First-principles data

FrK2NbO4 (I-42m), (100) surface, 13.0 Å slab; HISS; ionization energy: 6.92 eV
TiGa2Al3 (P-4m2); hybrid DFT (HSE06); density of states within about 0.4 eV of the Fermi energy: 0.332 states/eV per atom
Ti5NbCo6 (C2/m), Ir substituting for Co (next to 5 Co, 2 Nb and 6 Ti), 1 in 12; BEEF-vdW; density of states within about 0.4 eV of the Fermi energy: 0.917 states/eV per atom
lead monotelluride (Cmcm), Bi_Te defect, 1 out of 16; vdW-DF-cx (remark: doubtful: it includes the strain energy of another functional's geometry); substitution energy: 1.25 eV
ScFe4As2 (P4_2/mnm), (001) surface, 9.3 Å slab; DFT-PBEsol; electron work function: 4.41 eV
Ti2Ru2NiAl (P3m1), neutral Ru vacancy (next to 2 Al, 3 Ni, 3 Ru and 6 Ti), 36-atom cell, from the pure elements; DFT-PBEsol; formation enthalpy: 2.03 eV
AgHg2InS4 (Cm), (010) surface, 8.2 Å film; hybrid DFT (HSE06); EA: 4.07 eV
AlGeTe3 (Cmc2_1), 2D sheet, 1-layer-thick film; rev-vdW-DF2; density of states within about 0.2 eV of the Fermi energy: 0.411 states/eV per atom
SrCa3SiGe (Pm); N12; average volume per atom: 27.5 Å^3/atom
CdRh2O4 (I4_1/amd), Pt_Rh defect, 1 out of 8; hybrid DFT (HSE06); computed largest gap near EF: 2.102 eV; computed energy gap between occupied and unoccupied states: 0.000 eV
MgRh2Zn3 (P2_1/m), (010) surface, 4.0 Å slab; PBEsol+DMFT; maximum long-time d-shell magnetic moment in the paramagnetic phase: 0.065 μ_B; maximum short-time (τ = 0) d-shell moment: 0.998 μ_B; quasiparticle mass enhancement factor m*/mb: 1.079
WMo3S2Se6 (Pm), Ta substituting for Mo (site 2 of 3), 1 in 6; optB86b-vdW (remark: doubtful: it includes the strain energy of another functional's geometry); substitution energy: -0.16 eV
Ga2PSb (P1), In substituting for Ga (site 4 of 6), 1 in 12; DFT (r2SCAN); cell parameter a: 4.124 angstrom; b: 7.150 angstrom; c-axis lattice parameter: 10.85 angstrom; average nearest-neighbor distance at the 4-coordinate dopant site: 2.641 angstrom; volumetric strain based on volume per atom: 1.945 %
Mg4CuO5 (I4/mmm); DFT (r2SCAN); density of states within about 0.4 eV of the Fermi energy: 0.105 states/eV per atom; spin polarization near EF: -86.41 %; largest on-site spin moment: 0.649 μ_B
InSbSe3, V_Se^{0} defect (next to 1 In and 2 Sb) in a sheet, vs. pure elements, 20 atoms/cell; PET-OMat-S (machine-learned potential); formation enthalpy: 1.37 eV
NbMn2S6 (C2/m); r2SCAN+rVV10; density of states within about 0.2 eV of the Fermi energy: 0.323 states/eV per atom; spin polarization near EF: -62.82 %; largest on-site spin moment: 2.867 μ_B
NiNbO4 (C2/m), (001) surface, 12.2 Å slab; HSE03 (remark: doubtful: it includes the strain energy of another functional's geometry); surface formation energy: -0.15 J m-2
SrFe2P4 (I4/mmm), Cu_Fe defect, 1 out of 8; r2SCAN+rVV10 (remark: doubtful: the average over energy may be far from the value at the Fermi level itself, and can even change the other way); density of states within about 0.4 eV of the Fermi energy: 0.530 states/eV per atom
Pd3Sn4 (C2/m); DFT-PBEsol; average volume per atom: 20.8 Å^3/atom
Ag3In2Sn2 (C2/m); hybrid DFT (HSE06) (remark: doubtful: it includes the strain energy of another functional's geometry); ΔEf: 0.04 eV/atom
TaPt5 (Cmmm); hybrid DFT (HSE06); computed VBM–CBM gap: 0.00 eV
Hf4GePN2 (P-6m2), (11-20) surface, 6.6 Å slab; hybrid DFT (HSE06); density of states within about 0.2 eV of the Fermi energy: 0.444 states/eV per atom
Sr2ZnGa2 (C2/m), (010) surface, 7.1 Å slab; DFT (r2SCAN); electron work function: 3.31 eV
Ta3Mo (I4/mmm), (100) surface, 4.6 Å slab; r2SCAN+SOC; electron work function: 4.64 eV